Within PBEsol on HSE06 geometries, a Si dangling bond (backed by three Si, a model of the Pb1 centre) (charge -1; 0.7 Å into the Si from the interface; nearest its centre are Si at 0.0 Å, Si at 2.3 Å and Si at 2.3 Å) in a stack of SiO2/Si(001) (model 3) (remark: atoms' shifts narrowly missed their lab check; one small model of the interface) is found to have a defect-induced initial-state O 1s core-level shift for one atom 3.6 Å from the defect center of -0.49 eV, a defect-induced initial-state Si 2p core-level shift for one atom 3.6 Å from the defect center of -0.29 eV, a defect-induced initial-state Si 2p core-level shift for one atom 3.7 Å from the defect center of -0.39 eV, a defect-induced Si 2p XPS binding energy shift in the initial-state approximation, averaged over 2 atoms located 3.8 Å from the center of the defect of -0.41 eV, a defect-induced initial-state O 1s core-level shift for one atom 3.9 Å from the defect center of -0.35 eV and a defect-induced initial-state Si 2p core-level shift for one atom 3.9 Å from the defect center of -0.42 eV.
Within PBEsol on r2SCAN geometries, interstitial C (1.4 Å outside the electrode's outer plane that the polarization points towards; nearest its centre are C at 0.0 Å, Ti at 2.1 Å and Hf at 2.1 Å) in a stack of orthorhombic Hf0.5Zr0.5O2 slab between the (111) surfaces of two TiN electrodes, with a further 5.6 O atoms per square nanometre (remark: atoms' shifts narrowly missed their lab check; one small model of the interface; the oxide has a head-to-head domain wall; includes a wider rearrangement of the stack) is found to have a defect-induced initial-state O 1s core-level shift for one atom 3.4 Å from the defect center of -0.13 eV.
An O vacancy (charge +1; spin moment 1 μB; 5.5 Å into the amorphous HfO2 from the interface; nearest its centre are Hf at 2.1 Å, Hf at 2.2 Å and O at 2.2 Å) in a stack of amorphous SiO2 capped with amorphous HfO2 was studied in PBEsol on HSE06 geometries (remark: atoms' shifts narrowly missed their lab check; one small model of the interface), where its defect-induced initial-state O 1s core-level shift for one atom 3.6 Å from the defect center equals 0.26 eV, its defect-induced initial-state O 1s core-level shift for one atom 3.7 Å from the defect center equals 0.21 eV, its defect-induced initial-state O 1s core-level shift for one atom 3.8 Å from the defect center equals 0.33 eV and its defect-induced initial-state Hf 4f core-level shift for one atom 3.8 Å from the defect center equals 0.20 eV.
C on O's site with added H (charge +4; spin moment 1 μB; 1.6 Å into the amorphous InGaZn4O7 from the interface; nearest its centre are C at 1.5 Å, H at 1.5 Å and Zn at 1.7 Å) in a stack of amorphous Al2O3 on amorphous InGaZn4O7 was studied in PBEsol on HSE06 geometries (remark: atoms' shifts narrowly missed their lab check; one small model of the interface; includes a wider rearrangement of the stack; a lower structure may be missing), where its defect-induced initial-state O 1s core-level shift for one atom 3.6 Å from the defect center equals 1.07 eV, its defect-induced initial-state O 1s core-level shift for one atom 4.0 Å from the defect center equals 1.35 eV, its defect-induced initial-state Zn 2p core-level shift for one atom 4.2 Å from the defect center equals 0.89 eV, its defect-induced initial-state O 1s core-level shift for one atom 4.3 Å from the defect center equals 0.65 eV and its defect-induced initial-state Zn 2p core-level shift for one atom 4.4 Å from the defect center equals 1.22 eV.